Computed values

With optB88-vdW//rev-vdW-DF2, we obtain for adsorbed CH3C on the (111) surface of rhodium (in-plane cell area 1.01 nm²) an E_form per adsorbate (mean, 8.9 nm⁻², reference states CH4(g), H2(g)) of 1.24 eV and an E_form per adsorbate (mean, 9.9 nm⁻², reference states CH4(g), H2(g)) of 1.45 eV.